Computed values

HISS predicts that a C_{i} center in α-Al2O3 in R-3c (net magnetization 0 μB (q = +4), 1 μB (q = +3), metastable geometry for q = +3) (remark: the same atoms are lower as another defect; an unsure charge correction; such values missed their lab check) has a vertical photoionization energy for electron emission from charge state +3 of 4.93 eV and a vertical emission energy for radiative capture of a hole by the defect in charge state +3 of 4.51 eV.
HISS predicts that the H_{i}–F_{O} center in baddeleyite-type HfO2 (on O bonded to 3 Hf at 2.08 Å on average, magnetization 1 μB per cell at charge +1 and 0 μB per cell at charge 0, not the lowest-energy form at charge 0) (remark: one charge is never the lowest (negative U); a lower electronic state was found; such values missed their lab check) has a vertical photoionization energy for electron emission from charge state 0 of 1.26 eV.
HISS gives Ge on Si's site in beta-Si3N4 in P63/m (net spin 0 μB at charge 0 and 1 μB at charge -1) (remark: one charge is never the lowest (negative U); such values missed their lab check) a vertical photoionization energy for electron emission from charge state -1 of 2.06 eV and a vertical emission energy for radiative capture of a hole by the defect in charge state -1 of 4.56 eV.
HISS predicts that the Vac_{O}–Hf_{In} center in ZnGaInO4 in P2/m (ordered cations, In site: 6 O, ⟨d⟩ = 2.19 Å, O site: 1 Ga + 3 In, ⟨d⟩ = 2.15 Å, M = 0 μB (q = +3) and 1 μB (q = +2)) (remark: one charge is never the lowest (negative U); the pair isn't bound at some charges; such values missed their lab check) has a vertical photoionization energy for electron emission from charge state +2 of 1.85 eV and a vertical emission energy for radiative capture of a hole by the defect in charge state +2 of 2.19 eV.